First-principles data

We ran TM on 2H-barium nickelate (space group P63/mmc) ((10-10) biaxial strain, ε = -1.5%) and found that its computed smallest direct gap is 1.469 eV.
Experiment gives unstrained ZnO (P63mc) a band gap of 3.35 eV (300 K). When B1 zinc(II) oxide ((110) biaxial strain, ε = +1.5%) is calculated with r²SCAN, the computed smallest direct gap is 2.674 eV.
When Ca2ZnWO6 (space group I4/m) is calculated with HISS+SOC, the computed smallest direct gap is 5.491 eV and the hole mass (harmonic mean over directions) is 0.788 m_e.
We ran WC on Li4CuNBrCl (space group Imm2) (+1% biaxial strain in the (010) plane) and found that its computed smallest direct gap is 1.335 eV.
We ran DFT-LDA on Na3Ag2AuF6 (space group C2/m) and found that its computed smallest direct gap is 1.900 eV.
Measurements on unstrained AlN (wurtzite, P63mc) find a band gap of 6.23 eV. When 2H-aluminum nitride (+1% [0001] uniaxial strain) is calculated with DFT-LDA, the computed smallest direct gap is 4.641 eV.
In experiments on Ar (fcc, Fm-3m) at ambient pressure, the band gap is 14.15 eV. When hcp Ar (space group P63/mmc) (at 4 GPa) is calculated with HSE06+D3, the computed smallest direct gap is 10.87 eV.
We ran AM05 on ordered Ca2AsBr0.5I0.5 (space group R-3m) and found that its computed smallest direct gap is 1.764 eV.
As measured, Sc2Se3 (Fddd) has a band gap of 2.13 eV. When Sc2Se3 (scandium(III) selenide) (space group Immm) is calculated with r2SCAN0, the computed smallest direct gap is 3.157 eV.
When ordered BaS0.25Se0.75 (space group Cmmm) ((100) biaxial strain, ε = -1.2%) is calculated with HSE, the computed smallest direct gap is 2.829 eV.
When MgGa2GeN4 (space group I-42m) (-1.5% [001] uniaxial strain, lateral dimensions fixed) is calculated with RS-DDH, the computed smallest direct gap is 3.826 eV.
When ordered Cd0.75Zn0.25Se (space group R3m) (at 4 GPa) is calculated with r2SCAN+D3(BJ), the computed smallest direct gap is 1.207 eV.
When BeS (beryllium sulphide) (space group P-3m1) is calculated with DFT-LDA, the computed smallest direct gap is 4.599 eV.
We ran vdW-DF3-opt1 on Cs2K2ZnP2 (space group R-3m) (+1.5% biaxial strain in the (11-20) plane, other dimensions held) and found that its computed smallest direct gap is 0.980 eV.
In the lab, As2Se3 (phase not stated) shows a smallest direct gap of 2.0 eV (single crystal, 300 K, optical absorption). We ran PBE0 on As2Se3 (arsenic selenide) (space group Pnma) (remark: doubtful: the k-mesh, or the interpolation on it, may be too coarse) and found that its computed smallest direct gap is 1.800 eV.
When Pb3Sn3S2Se4 (space group P-3m1) is calculated with HISS+SOC (remark: doubtful: the gap is so narrow that the bands may be crossed or inverted), the computed smallest direct gap is 0.121 eV.
We ran GGA-PBEsol on Sr2SeTe (space group P4/mmm) and found that its computed smallest direct gap is 1.731 eV.
We ran HISS on Li3Cl2At (space group Imm2) and found that its computed smallest direct gap is 4.587 eV, its shear modulus (Hill average) is 7.71 GPa, its Young's modulus (Hill average) is 20.61 GPa, its Poisson's ratio (Hill average) is 0.337, its longitudinal speed of sound in a polycrystal is 3.049 km/s and its transverse speed of sound in a polycrystal is 1.511 km/s.
We ran GGA-PBEsol on Li5NBr2 (space group Immm) (sheared by +3.38% between the [010] and [100] axes) and found that its computed smallest direct gap is 2.367 eV.
When Li2NaInCl6 (space group R3) ((10-10) biaxial strain, ε = -2.4%) is calculated with HSE, the computed smallest direct gap is 5.151 eV, the energy relative to the unstrained cell is 3.728 meV/atom and the mean in-plane stress, positive in tension is -1.139 GPa.
When Rb2Cu2SSe (space group Amm2) is calculated with HISS+SOC, the computed smallest direct gap is 3.052 eV.
When Ga3P2As (space group Imm2) (using the Al3P2As cell parameters) is calculated with HSE12s, the computed smallest direct gap is 2.308 eV.
When Cd2HgS3 (space group Cmc21) is calculated with DD-r2SCANH, the computed smallest direct gap is 1.931 eV.
We ran HSE on LiBa4AuC2O10 (space group I-42m) and found that its computed smallest direct gap is 4.049 eV, its hole mass (harmonic mean over directions) is 5.213 m_e, its shear modulus (Hill average) is 32.22 GPa, its Young's modulus (Hill average) is 83.78 GPa, its elastic constant C11 is 139.4 GPa and its elastic constant C12 is 41.07 GPa.
We ran MS-B86bl on B5PAsSb3 (space group R3m) (+1.5% (10-10) biaxial strain, out-of-plane dimension fixed) and found that its computed smallest direct gap is 1.235 eV.
When AgPS (space group Pnma) ((001) biaxial strain, ε = +1.2%) is calculated with HSE, the computed smallest direct gap is 0.932 eV, the energy relative to the unstrained cell is 1.482 meV/atom and the mean in-plane stress, positive in tension is 0.932 GPa.
As measured, ZnS (P63mc) has a band gap of 3.83 eV (8H). We ran GW (G0W0@r2SCAN) on 8H-zinc sulphide and found that its computed smallest direct gap is 3.646 eV.
When α-aluminium arsenate ((0001) biaxial strain, ε = -0.75%) is calculated with DD-RSH-CAM, the computed smallest direct gap is 9.486 eV.
When Sn3S2Se4 (space group P3m1) (+0.5% [0001] uniaxial strain) is calculated with DD-RSH-CAM, the computed smallest direct gap is 1.879 eV.
We ran DFT-LDA on In2TiF6 (space group C2/m) (sheared by +4.5% between the [001] and [010] axes) (remark: doubtful: the cells may differ in a second way, such as a distortion that only some of them made, so their differences needn't come from the stated change) and found that its computed smallest direct gap is 1.457 eV.
We ran GGA-PBEsol on NbOClBr2 (space group C2) (-1.6% [100] uniaxial strain) and found that its computed smallest direct gap is 1.933 eV.
When AlPO4 (space group Cmmm) is calculated with HSE12, the computed smallest direct gap is 5.896 eV.